- ScHf3Ir12 [P4/mmm], neutral Ir vacancy (site 4 of 5), 32-atom cell: r2SCAN+D3(BJ)-ATM density of electronic states g(E) within roughly 0.4 eV on either side of the Fermi level 0.781 states/eV per atom
- RuCo3Ni2Cu2 [P-1]: DFT (PBEsol) density of electronic states g(E) within roughly 0.4 eV on either side of the Fermi level 1.332 states/eV per atom, near-E$_F$ spin polarization -36.88 %, maximum local spin moment 1.441 μ_B, energy of mixing ΔE$_{mix}$ (reference states: RuNi$_5$Cu$_2$ and RuCo$_5$Cu$_2$, both in space group Immm) 11.97 meV atom⁻¹
- Ru8GeSi7 [P4/mmm], neutral Si vacancy (site 1 of 5), 32-atom cell: DFT (PBEsol) density of electronic states g(E) within roughly 0.4 eV on either side of the Fermi level 0.310 states/eV per atom
- Fe5NiB6 [Amm2], neutral Fe vacancy (site 2 of 3), 36-atom cell: HSE12 density of electronic states g(E) within roughly 0.4 eV on either side of the Fermi level 0.192 states/eV per atom, near-E$_F$ spin polarization -19.25 %, net spin magnetisation per cell 30.72 μ_B, maximum local spin moment 2.537 μ_B
- Sc$_2$Cu$_2$Zn$_3$ [C2/m], $\mathrm{Cd_{Zn}}$ (12-fold site), 1/12 substitution: HSE06 hybrid DFT density of electronic states g(E) within roughly 0.4 eV on either side of the Fermi level 0.445 states/eV per atom
- Y$_3$TaPd$_{12}$ [P4/mmm], neutral $\mathrm{Y_{Pd}}$ (site 4 of 5), supercell size: 32 atoms: DFT (PBEsol) density of electronic states g(E) within roughly 0.4 eV on either side of the Fermi level 0.278 states/eV per atom
- ZrTaCo$_4$ [F$\bar{4}$3m]: MS0 density of electronic states g(E) within roughly 0.4 eV on either side of the Fermi level 0.807 states/eV per atom, near-E$_F$ spin polarization 34.22 %, maximum local spin moment 1.210 μ_B
- HfZr$_7$O$_4$ [Cm]: DFT (PBEsol) density of electronic states g(E) within roughly 0.4 eV on either side of the Fermi level 0.488 states/eV per atom, Voigt–Reuss–Hill shear modulus 103.1 GPa, polycrystalline Young's modulus (Hill) 257.4 GPa, highest Γ-point phonon frequency of the simulation cell 444.3 cm^-1, energy of mixing ΔE$_{mix}$ (reference states: Zr$_2$O and Hf$_2$O, both in space group Pnnm) 0.467 meV atom⁻¹, ν$_{VRH}$ 0.248